DFT results

| Compound | Case | Theory | Remark | Result |
|---|---|---|---|---|
| reduced-density amorphous InGaZnO4 (ρ = 4.75 g cm⁻³) | O atom (bonded to 1 In, 1 Ga and 1 Zn; 3.01 Å from the defect) at an O vacancy holding one H (charge +1; as H on metal; the missing O was bonded to 2 In and 1 Ga; nearest metals Ga at 1.9 Å, In at 2.1 Å, In at 2.5 Å, Ga at 3.3 Å and In at 3.7 Å) | r2SCAN | not checked against measurements; a learned potential made the glass; without the cell's charged background, about 0.2 eV higher per unit of positive charge; with the core hole its sign may differ | O 1s binding energy shift in the initial-state approximation, relative to the O mean in the pristine film 0.69 eV; ΔEB(O 1s, initial state) with respect to the same site in the defect-free cell 0.33 eV |
| a-SiO2 (4.1 OH/nm²) | etch step (*O)SiF3 + MeOH(g) → *OH + SiF3(OCH3)(g) (MeOH breaking the last Si-O back bond; once the site has reacted with 2 HF), reaction site: Si, initial bonds to F: 1.56, 1.57 and 1.57 Å, to O: 1.60 Å, bond broken: 1.60 Å, cell area: 1.45 nm² | r2SCAN+rVV10 | this method missed its lab check on barriers; one patch of a glass that a learned potential made; one site of one small amorphous model; the surface is metastable, as it has a lower form | Ea (from the adsorbed state) 1.21 eV; energy of the transition state with respect to the infinitely separated reactants 0.44 eV; Ea,rev (from adsorbed products) 0.78 eV |